Formula & Case & Functional & Remark & Result \\
\hline
gaseous TePh2 & name: diphenyltellurium & ωB97M-V//ωB97X-D3(BJ) & not checked against measurements; the ion is at best metastable & electron affinity E(optimized neutral) − E(optimized anion) -0.05 eV; vertical detachment energy of the anion 1.38 eV \\
gaseous Fe(CO)3(OH2) & name: aquatricarbonyliron & CCSD(T)//ωB97X-D3(BJ) & not checked against measurements; spin-contaminated; a ground state's spin is unsure & adiabatic electron affinity for forming the anion as weakly bound fragments 1.19 eV \\